Calculated properties

| Compound | System | Functional | Remark | Initial-state Ga 1s binding-energy shift (relative to its element's mean in the defect-free film) [eV] | Initial-state Ga 1s binding-energy shift (relative to the same atom without the defect) [eV] |
|---|---|---|---|---|---|
| amorphous mixed oxide of indium, gallium and zinc in the atomic proportions 3:1:2 | Ga atom (bonded to 4 O; 3.41 Å from the defect) at an O vacancy holding two H (charge +2; as one H on metal and a hydroxyl; the missing O was bonded to 1 In and 2 Zn; nearest metals Zn at 1.9 Å, Zn at 2.0 Å, In at 2.1 Å, In at 3.3 Å and Ga at 3.4 Å) | r²SCAN | not checked against measurements; a learned potential made the glass; without the cell's charged background, about 0.2 eV higher per unit of positive charge; with the core hole its sign may differ | 0.30 | 0.02 |
| amorphous mixed oxide of indium, gallium and zinc in the atomic proportions 2:3:1 | Ga atom (bonded to 4 O; 3.74 Å from the defect) at interstitial H (charge -1; as H on metal; nearest metals Ga at 1.5 Å, Ga at 2.4 Å, Ga at 2.8 Å, Ga at 3.1 Å and Ga at 3.3 Å) | r²SCAN | not checked against measurements; a learned potential made the glass; usually not the lowest form at this charge; includes a lasting rearrangement of the glass; without the cell's charged background, about 0.2 eV higher per unit of positive charge; with the core hole its sign may differ | 0.34 | 0.00 |
| amorphous Ga2O3 | Ga atom (bonded to 4 O; 3.92 Å from the defect) at interstitial H (charge -1; as H on metal; nearest metals Ga at 1.5 Å, Ga at 2.6 Å, Ga at 2.6 Å, Ga at 2.7 Å and Ga at 3.4 Å) | r²SCAN | not checked against measurements; a learned potential made the glass; usually not the lowest form at this charge; without the cell's charged background, about 0.2 eV higher per unit of positive charge; with the core hole its sign may differ | -0.04 | -0.12 |
| amorphous In-Ga oxide (In:Ga = 1:2) | Ga atom (neighbours O at 1.91, 1.97, 2.04, 2.09 and 2.34 Å; H at 1.65 Å; nearest metal Ga at 3.04 Å; 1.65 Å from the defect) at interstitial H (charge -1; as H on metal; nearest metals Ga at 1.7 Å, Ga at 1.9 Å, In at 3.3 Å, Ga at 3.4 Å and Ga at 3.4 Å) | r²SCAN | not checked against measurements; a learned potential made the glass; usually not the lowest form at this charge; without the cell's charged background, about 0.2 eV higher per unit of positive charge; with the core hole its sign may differ | -0.10 | -0.02 |
| amorphous In-Ga-Zn oxide (In:Ga:Zn = 1:3:6) | Ga atom (bonded to 5 O; 3.02 Å from the defect) at an O vacancy holding two H (charge 0; as two H on metals; the missing O was bonded to 3 In and 1 Zn; nearest metals Zn at 2.3 Å, In at 2.3 Å, In at 2.4 Å, In at 2.5 Å and In at 3.0 Å) | r²SCAN | not checked against measurements; a learned potential made the glass; with the core hole its sign may differ | -0.26 | -0.12 |
| non-crystalline Ga-Zn oxide of metal composition Ga:Zn = 1:1 | Ga atom (bonded to 4 O; 2.40 Å from the defect) at interstitial H (charge +1; as a hydroxyl; nearest metals Ga at 2.4 Å, Zn at 2.6 Å, Zn at 2.9 Å, Ga at 3.2 Å and Zn at 3.2 Å) | r²SCAN | not checked against measurements; a learned potential made the glass; includes a lasting rearrangement of the glass; without the cell's charged background, about 0.2 eV higher per unit of positive charge; with the core hole its sign may differ | -0.11 | 0.10 |
| non-crystalline Ga-Zn oxide of metal composition Ga:Zn = 1:2 | Ga atom (bonded to 4 O; 3.76 Å from the defect) at an O vacancy holding two H (charge 0; as two H on metals; the missing O was bonded to 4 Zn; nearest metals Zn at 1.6 Å, Zn at 1.8 Å, Zn at 2.3 Å, Zn at 2.6 Å and Zn at 3.4 Å) | r²SCAN | not checked against measurements; a learned potential made the glass; with the core hole its sign may differ | -0.37 | -0.33 |
| amorphous mixed oxide of indium, gallium and zinc in the atomic proportions 3:2:1 | Ga atom (bonded to 4 O; 2.57 Å from the defect) at interstitial H (charge -1; as a hydroxyl; nearest metals In at 2.4 Å, Zn at 2.4 Å, In at 2.5 Å, Ga at 2.6 Å and In at 3.1 Å) | r²SCAN | not checked against measurements; a learned potential made the glass; metals trap two of the electrons, and in HSE06 such forms are almost never as stable as charge +1; without the cell's charged background, about 0.2 eV higher per unit of positive charge; with the core hole its sign may differ | 0.17 | 0.22 |
| non-crystalline Ga-Zn oxide of metal composition Ga:Zn = 2:1 | Ga atom (neighbours O at 1.82, 1.84, 1.90 and 1.94 Å; nearest metal Zn at 2.84 Å; 3.3 Å from the defect) at interstitial H (charge +1; as a hydroxyl; nearest metals Ga at 2.3 Å, Ga at 2.6 Å, Ga at 2.7 Å, Ga at 3.1 Å and Ga at 3.3 Å) | r²SCAN | not checked against measurements; a learned potential made the glass; includes a lasting rearrangement of the glass; without the cell's charged background, about 0.2 eV higher per unit of positive charge; with the core hole its sign may differ | 0.28 | 0.66 |
| non-crystalline In-Ga oxide of metal composition In:Ga = 1:5 | Ga atom (bonded to 4 O; 3.43 Å from the defect) at an O vacancy (charge 0; the missing O was bonded to 3 Ga; nearest metals Ga at 1.7 Å, Ga at 2.2 Å, Ga at 2.2 Å, Ga at 3.4 Å and Ga at 3.5 Å) | r²SCAN | not checked against measurements; a learned potential made the glass; includes a lasting rearrangement of the glass; with the core hole its sign may differ | 0.10 | 0.22 |
| non-crystalline Ga-Zn oxide of metal composition Ga:Zn = 5:1 | Ga atom (bonded to 4 O; 3.37 Å from the defect) at an O vacancy holding one H (charge +1; as H on metal; the missing O was bonded to 2 Ga and 1 Zn; nearest metals Ga at 1.8 Å, Ga at 2.2 Å, Zn at 2.4 Å, Ga at 2.9 Å and Ga at 3.1 Å) | r²SCAN | not checked against measurements; a learned potential made the glass; without the cell's charged background, about 0.2 eV higher per unit of positive charge; with the core hole its sign may differ | -0.18 | 0.11 |
| amorphous mixed oxide of indium, gallium and zinc in the atomic proportions 1:2:1 | Ga atom (bonded to 4 O; 3.26 Å from the defect) at an O vacancy holding two H (charge +2; as one H on metal and a hydroxyl; the missing O was bonded to 1 In, 1 Ga and 1 Zn; nearest metals Zn at 1.9 Å, Ga at 2.1 Å, In at 2.9 Å, Ga at 3.3 Å and Ga at 3.3 Å) | r²SCAN | not checked against measurements; a learned potential made the glass; without the cell's charged background, about 0.2 eV higher per unit of positive charge; with the core hole its sign may differ | -0.05 | -0.06 |